Computed values

| formula | space group | system | method | result | measured |
|---|---|---|---|---|---|
| NaLaHf2O6 | No. 38 | - | r2SCAN meta-GGA | a-axis length 8.223 angstrom; cell parameter along the b axis 5.727 angstrom; lattice parameter c 5.765 angstrom; mass density 7.522 g/cm3; average nearest-neighbor distance ⟨dNN⟩ 2.139 angstrom | - |
| alpha-Ti3C2Si | - | - | r2SCAN meta-GGA | a-axis length 3.071 angstrom; lattice parameter c 17.69 angstrom; mass density 4.499 g/cm3; average nearest-neighbor distance ⟨dNN⟩ 2.208 angstrom | a = 3.06, c = 17.67 Å (MAX phase), density 4.51 g/cm³ (theoretical (fully dense)) |
| TiV2NbO8 | No. 65 | uniaxially strained by -0.5% along [100] | GGA-PBE | a-axis length 6.546 angstrom; cell parameter along the b axis 6.613 angstrom; lattice parameter c 5.945 angstrom; mass density 4.783 g/cm3; average nearest-neighbor distance ⟨dNN⟩ 1.961 angstrom; shortest O nearest-neighbour distance 1.926 angstrom | - |
| LaYAl2O6 | No. 155 | uniaxially strained by +2.4% along [0001] | GGA-PBEsol | a-axis length 5.298 angstrom; lattice parameter c 13.18 angstrom; mass density 5.872 g/cm3; average nearest-neighbor distance ⟨dNN⟩ 1.992 angstrom; shortest La nearest-neighbour distance 2.389 angstrom; maximum distance from La to its first-shell neighbors 2.389 angstrom | - |